First-principles data

Compound & Symmetry & Functional & Sommerfeld constant γ from r2SCAN [mJ/(mol K²)] \\
\hline
ThCu4Au & F-43m & r²SCAN with the coupling to phonons & 9.82 \\
Tb$_3$Ag$_3$Ga$_8$ & Immm & r²SCAN with the coupling to phonons & 7.68 \\
Cu$_2$TeBr & I$\bar{4}$2d & r²SCAN with the coupling to phonons & 17.88 \\
Zr$_2$BeAs & P2$_1$/m & r²SCAN with the coupling to phonons & 5.72 \\
Hf3Nb2B6 & Cmmm & r²SCAN with the coupling to phonons & 8.28 \\
Ti$_4$CuO$_2$ & Cmcm & r²SCAN with the coupling to phonons & 15.01 \\
perovskite CaNbO$_3$ & - & r²SCAN with the coupling to phonons & 5.08 \\
Sc$_2$MgO & P6$_3$/mmc & r²SCAN with the coupling to phonons & 7.30 \\
Hf$_2$AlSi & Amm2 & r²SCAN with the coupling to phonons & 5.67 \\
YZrN2 & R-3m & r²SCAN with the coupling to phonons & 3.20 \\
HfTiN & Cmmm & r²SCAN with the coupling to phonons & 4.13 \\
Sc$_3$IrB$_7$ & Cmcm & r²SCAN with the coupling to phonons & 7.17 \\
Ti$_2$NbO & Cmmm & r²SCAN with the coupling to phonons & 5.11 \\
ScTiN$_2$ & R$\bar{3}$m & r²SCAN with the coupling to phonons & 4.50 \\
Sc$_2$Hf$_3$N$_4$ & P$\bar{3}$m1 & r²SCAN with the coupling to phonons & 10.03 \\
HoScOs & Pnma & r²SCAN with the coupling to phonons & 2.09 \\